SiPb (No. 194) / GGA-PBEsol / density of states N(E) averaged over approximately EF ± 0.2 eV: 0.583 states/eV per atom
TaV2MoS6 (No. 146) / GGA-PBEsol (remark: not the ground state) / density of states N(E) averaged over approximately EF ± 0.2 eV: 0.628 states/eV per atom / spin polarisation near the Fermi level: 47.38 % / maximum local spin moment: 1.364 μ_B
NbAlC2 (P3m1) / r²SCAN / density of states N(E) averaged over approximately EF ± 0.2 eV: 0.136 states/eV per atom
Hf3Nb3C4 (No. 156) / DFT-LDA / density of states N(E) averaged over approximately EF ± 0.2 eV: 0.627 states/eV per atom
HfO (Fm-3m), on the lattice of HfC / DFT-LDA / density of states N(E) averaged over approximately EF ± 0.2 eV: 0.502 states/eV per atom / average vF: 7.316 10⁵ m/s
hcp Mg (P63/mmc), at 2 GPa / GGA-PBE / density of states N(E) averaged over approximately EF ± 0.2 eV: 0.411 states/eV per atom
BaSb2 (P21/m) / GGA-PBEsol (remark: doubtful) / density of states N(E) averaged over approximately EF ± 0.2 eV: 0.129 states/eV per atom
Ti2Ni2GeSi3 (No. 6), fixed Hf2Ni2GeSi3 cell / RPBE / density of states N(E) averaged over approximately EF ± 0.2 eV: 0.646 states/eV per atom
NaSb2 (No. 227) / MS2 (remark: doubtful) / density of states N(E) averaged over approximately EF ± 0.2 eV: 0.340 states/eV per atom
AgAsSe2 (No. 166) / GGA-PBE / density of states N(E) averaged over approximately EF ± 0.2 eV: 0.147 states/eV per atom
TaWMo2As4 (No. 187) / LDA (VWN) / density of states N(E) averaged over approximately EF ± 0.2 eV: 1.047 states/eV per atom
β-W-type Nb3In / GGA-PBEsol / density of states N(E) averaged over approximately EF ± 0.2 eV: 1.557 states/eV per atom
FeAg (No. 123) / WC / density of states N(E) averaged over approximately EF ± 0.2 eV: 0.974 states/eV per atom / average vF: 3.689 10⁵ m/s / spin polarisation near the Fermi level: -70.18 % / maximum local spin moment: 2.734 μ_B
TaNbN2 (No. 59) / optB88-vdW / density of states N(E) averaged over approximately EF ± 0.2 eV: 0.430 states/eV per atom
fluorite-type PtAl2 (No. 225) / r²SCAN / density of states N(E) averaged over approximately EF ± 0.2 eV: 0.374 states/eV per atom / average vF: 10.39 10⁵ m/s / shear modulus (VRH average): 44.80 GPa / Hill Young's modulus EH: 121.7 GPa / elastic constant C11: 192.8 GPa / elastic constant C12: 118.4 GPa
SiC (No. 44) / GFN1-xTB (tight binding) / density of states N(E) averaged over approximately EF ± 0.2 eV: 0.327 states/eV per atom